{"formula": "In2SeS", "case": "sheet", "xc": "DFT-PBE", "remark": "doubtful", "electron affinity (EA) [eV]": 4.53}